First-principles data

CoLa2MgY in P4/mmm, #123 by DFT (r2SCAN) => electron occupation of the 5d subshell per lanthanum atom 2.5, band center ε_5d − E_F of occupied La states -1.65 eV, electron occupation of the 4f subshell per lanthanum atom 0.2, band center ε_4f − E_F of occupied La states -1.32 eV, electron occupation of the 4d subshell per yttrium atom 1.9, band center ε_4d − E_F of occupied Y states -1.28 eV
Mg2Ni2In in Immm by DFT (r2SCAN) => electron occupation of the 3d subshell per nickel atom 9.0, band center ε_3d − E_F of occupied Ni states -1.67 eV, electron occupation of the 5s subshell per indium atom 1.5, band center ε_5s − E_F of occupied In states -6.24 eV, electron occupation of the 5p subshell per indium atom 3.1, band center ε_5p − E_F of occupied In states -3.23 eV